First-principles data

When the reaction N2O* → N2* + O* on Mo(110) precovered with 10.7 O per nm² (1.12 nm² cell) is calculated with r²SCAN+rVV10//rev-vdW-DF2 (remark: the same calculation in rev-vdW-DF2 missed its lab check on clean surfaces' barriers; the layer has a lower arrangement that the search missed; the layer rearranges into a higher form than its reference, and a lower one may exist), the reverse activation barrier from the separately adsorbed products is 3.27 eV and the energy of the transition state relative to the gas-phase reactant is -1.78 eV.